tausonite (STO), +2% uniaxial strain along [001], other dimensions held / DFT-PBE / average nearest-neighbour interatomic distance 2.142 Å / shortest Ti–X distance (X in the first shell) 1.971 Å / distance from titanium to the furthest atom in its first coordination sphere 2.011 Å
ordered InAs0.8Sb0.2 (space group I-4m2, #119), +2.25% shear strain between [100] and [001] / DFT-PBEsol / average nearest-neighbour interatomic distance 2.655 Å / shortest Sb–X distance (X in the first shell) 2.767 Å / distance from antimony to the furthest atom in its first coordination sphere 2.788 Å
Li2Y (space group Fd-3m, #227), on the lattice of Li2Ca / DFT (LDA) / average nearest-neighbour interatomic distance 3.178 Å / mean Y-site bond distance (CN = 16) 3.563 Å
LiAg2Bi (space group Fm-3m, #225), on the lattice of LiAg2Sb / DFT-PBEsol / average nearest-neighbour interatomic distance 2.874 Å / mean Bi-site bond distance (CN = 8) 2.874 Å